Within r2SCAN, for its lowest face, Cu8YLi3 (R3m) is found to have a surface energy of 1.18 J/m² and a work function of 3.91 eV.